First-principles data

compound; system; theory; remark; thermochemical threshold Eth(0 K) [eV]
gas-phase reaction e + Mo(C₄H₆)(CO)₂ → CO⁺ + Mo(C₄H₆)(CO) + 2e; ligand: butadiene; CCSD(T)//ωB97X-D3(BJ); not checked against measurements; 15.83
gas-phase ion-pair formation e⁻ + CoCp(vtms) → CoCp⁻ + SiMe3(vinyl)⁺ + e⁻; vtms: vinyltrimethylsilane; PBE0-D3(BJ)//ωB97X-D3(BJ); "not checked against measurements; a structure keeps a stray imaginary mode"; 10.13
gas-phase ion-pair formation e⁻ + InF3(NCMe) → InF3⁻ + MeCN⁺ + e⁻; NCMe: acetonitrile; CCSD(T)//ωB97X-D3(BJ); not checked against measurements; 10.83
gas-phase dissociative ionization e⁻ + Nb(NMe2)5 → Nb(NMe2)4 + NMe2⁺ (rearranged) + 2 e⁻; -; r2SCAN-D4//ωB97X-D3(BJ); not checked against measurements; 8.12
the gas-phase dissociative ionization e⁻ + LaH(OEt)2 → La(OEt)2 + H⁺ + 2 e⁻; -; B2GP-PLYP-D3(BJ)//ωB97X-D3(BJ); not checked against measurements; 16.22
gas-phase dissociative ionization e⁻ + Hf(OMe)4(NMe3) → Hf(OMe)4 + NMe3⁺ + 2 e⁻; -; PBE0-D3(BJ)//ωB97X-D3(BJ); not checked against measurements; 8.26
gas-phase dissociative electron attachment e⁻ + Co(tBu-dad)2 → Co(tBu-dad) + tBu-dad⁻; tBu-dad: 1,4-di-tert-butyl-1,4-diazabutadiene; PBE0-D3(BJ)//ωB97X-D3(BJ); "not checked against measurements; a ground state's spin is unsure"; 3.20
the gas-phase dissociative ionization e⁻ + YCl3(thf) → YCl2(thf) + Cl⁺ + 2 e⁻; thf: tetrahydrofuran; B2GP-PLYP-D3(BJ)//ωB97X-D3(BJ); not checked against measurements; 18.59
the gas-phase dissociative electron attachment e⁻ + PMe2(NEtMe) → PMe(NEtMe)⁻ + CH3; -; r2SCAN-D4//ωB97X-D3(BJ); not checked against measurements; 2.26
gas-phase dissociative electron attachment e⁻ + NbCl5(PMe3) → NbCl4(PMe3) + Cl⁻; -; PBE0-D3(BJ)//ωB97X-D3(BJ); not checked against measurements; -0.57
gas-phase ion-pair formation e⁻ + SiEt(NMe2) → SiEt⁻ + NMe2⁺ (rearranged) + e⁻; -; CCSD(T)//ωB97X-D3(BJ); not checked against measurements; 8.89
the gas-phase dissociative ionization e⁻ + SeH(OSiMe3) → Se(OSiMe3) + H⁺ + 2 e⁻; -; CCSD(T)//ωB97X-D3(BJ); not checked against measurements; 16.58